Calculated properties

r2SCAN predicts that the Pt-O pair (Pt on Ni's site and O off-centre on a vacant Ni site) in NiSi (space group Pnma) (MnP type structure, 96-site supercell, 2.84 Å apart, on lattice sites 2.65 Å apart, sharing 1 host neighbour, O beside 3 Si) has a minimum O-Si distance of 1.75 angstrom and an off-center displacement of O of 1.19 angstrom.